Calculated properties

[GGA-PBEsol] ZrSi3O8 [P-4m2, tetragonal], -1.5% biaxial strain in the (001) plane: mean electron mass = 0.77 m_e
[GGA-PBE] Ti2PbSrO6 [I-42m, tetragonal] (remark: doubtful): mean electron mass = 0.63 m_e
[GGA-PBEsol] scandium niobate (ScNbO4) [P-4m2, tetragonal] (remark: doubtful): mean electron mass = 0.59 m_e
[mBJ] YLuSi2O7 [C2/c, monoclinic]: mean electron mass = 2.10 m_e
[PBE+D3(BJ)] tellurium tetrafluoride (TeF4) [P2_12_12_1, orthorhombic]: mean electron mass = 1.27 m_e
[GGA-PBE] Y2La4O9 [C2/m, monoclinic] (remark: doubtful): mean electron mass = 1.64 m_e
[RPBE] yttrium tantalate (YTaO4) [P-4m2, tetragonal] (remark: doubtful): mean electron mass = 0.72 m_e
[GFN1-xTB (tight binding)] Mo3WS8 [Imm2, orthorhombic], +1.5% uniaxial strain along [100]: mean electron mass = 0.81 m_e
[rSCAN] PdRbCsBr5F [Imm2, orthorhombic]: mean electron mass = 0.71 m_e
[GFN1-xTB (tight binding)] MoWSSe3 [P3m1, trigonal], -1% uniaxial strain along [11-20]: mean electron mass = 0.95 m_e
[GGA-PBEsol] MgZnIn4O8 [F-43m]: mean electron mass = 0.20 m_e
[GGA-PBE] ScLaSi2O7 [C2, monoclinic], -3% biaxial strain in the (001) plane: mean electron mass = 2.36 m_e
[vdW-DF-cx] Cs2PNO6 [Pm]: mean electron mass = 1.08 m_e
[GGA-PBE] BaSrZrTiO6 [Pmm2]: mean electron mass = 0.65 m_e
[GGA-PBE] half-Heusler ScPdSb [F-43m] (remark: doubtful: the gap is so narrow that the bands may be inverted): mean electron mass = 0.83 m_e
[GGA-PBEsol] Ti2ZrPb3O9 [Pmm2, orthorhombic], -0.75% uniaxial strain along [100] (remark: doubtful): mean electron mass = 1.08 m_e
[GGA-PBEsol] Bi2Sn2Pb4O13 [Imm2, orthorhombic]: mean electron mass = 0.47 m_e
[GGA-PBE] Al2InSc3N6 [Cm, monoclinic], +0.75% biaxial strain in the (001) plane: mean electron mass = 0.50 m_e
[optB88-vdW] Al5AgS8 [F-43m, cubic], at 6 GPa: mean electron mass = 0.25 m_e
[LDA] Zn3PbTe4 [P63mc]: mean electron mass = 0.15 m_e
[GGA-PBE] AlGaN2 [P3m1, trigonal], +1% biaxial strain in the (0001) plane, other dimensions held: mean electron mass = 0.22 m_e
[GGA-PBEsol] LaSb5O12 [R-3m], +1.5% biaxial strain in the (0001) plane (remark: doubtful): mean electron mass = 1.43 m_e
[GLLB-SC] ZrSiC2 [P6_3mc, hexagonal], +1.5% biaxial strain in the (0001) plane, other dimensions held: mean electron mass = 0.59 m_e
[GFN1-xTB (tight binding)] 21R-silicon carbide, +3% uniaxial strain along [1-100]: mean electron mass = 0.58 m_e; vs measured: unstrained SiC (phase not stated): electron mass = 0.6 m_e